| crystal | space group | method | result |
|---|---|---|---|
| Ti3Sn7O20 (titanium tin oxide) | Cmmm, No. 65 | HSE06 | calculated smallest direct gap 3.23 eV |
| Co1 O13 Te6 | R-3, No. 148 | r2SCAN+U | calculated smallest direct gap 3.24 eV |
| LuAuO2 (lutetium gold oxide) | R-3m, No. 166 | HSE06 | calculated smallest direct gap 3.52 eV; calculated Eg (with SOC) 3.23 eV |
| BaBi2Nb2O9 (barium bismuth niobium oxide) | I4/mmm, No. 139 | HSE06 | calculated smallest direct gap 3.22 eV |